Computed values

PBEsol run on CrCoHgZn (space group P4mm), under 8 GPa finished: electronic density of states near the Fermi level (within about 0.2 eV) = 0.521 states/eV per atom, avg. Fermi velocity v_F = 3.008 10⁵ m/s, spin polarization near the Fermi level = -14.49 %, largest on-site spin moment = 3.067 μ_B